Simulation summary

formula; symmetry; functional; calculated energy band gap [eV]; lab value
AgCSO3F3; R-3; an optimally tuned hybrid with spin-orbit coupling; 7.25; -
high-temperature Ru2Ge3; -; HSE06; 0.77; band gap = 0.34 eV (tetragonal (high-temperature), high-temperature phase, from resistivity, resistivity vs temperature)
beta-As2Te3; R-3m; HSE06 with spin-orbit coupling; 0.40; As2Te3 (amorphous): optical gap = 0.83 eV (300 K, liquid quenched)
GaPSe2S2; P222; HSE06+D3; 2.55; -
stannite CdCu2GeS4; -; DD-r²SCANH with spin-orbit coupling; 1.57; CdCu2GeS4 (wurtz-stannite, Pmn21): band gap = 2.0 eV (300 K, average or recommended value)
Re5MoTi4; P4/mmm; r2SCAN; 0.00; -
Lu7ScTa8O32; C2; r²SCANh; 5.67; -
Ag2Te4O11; P-1; HSE06; 2.90; -